r²SCAN+rVV10 run on Cs2Sc4O7 [C2/m] finished: density = 4.58 g/cm³, energy above competing phases = 11 meV/atom, cohesive energy = 6.28 eV/atom
r²SCAN+rVV10 run on Sc7PbB12Bi [No. 156] finished: density = 5.50 g/cm³, energy above competing phases = 74 meV/atom, cohesive energy = 6.07 eV/atom, states at Fermi level = 0.38 per eV per atom
DFT-r2SCAN run on ordered HfTaCuGeSi2Se0.5S0.5 [No. 129] finished: density = 9.11 g/cm³, energy above competing phases = 47 meV/atom, cohesive energy = 5.53 eV/atom, states at Fermi level = 0.16 per eV per atom
r²SCAN+rVV10 run on Mg2ThTe4 [No. 62] finished: density = 6.38 g/cm³, energy above competing phases = 59 meV/atom, cohesive energy = 4.01 eV/atom
DFT-r2SCAN run on Ni5Si3 [No. 55] finished: density = 7.36 g/cm³, energy above competing phases = 52 meV/atom, cohesive energy = 5.11 eV/atom, states at Fermi level = 0.51 per eV per atom
rev-vdW-DF2 run on bismuth diselenide [No. 164] finished: density = 7.55 g/cm³, energy above competing phases = 141 meV/atom, states at Fermi level = 0.66 per eV per atom
DFT-r2SCAN run on Ti6C5Sb [No. 164] finished: density = 5.53 g/cm³, energy above competing phases = 25 meV/atom, cohesive energy = 6.62 eV/atom, states at Fermi level = 0.45 per eV per atom
DFT-r2SCAN run on CdGa7Al7PbAs16 [C2] finished: density = 4.83 g/cm³, energy above competing phases = 30 meV/atom, cohesive energy = 3.42 eV/atom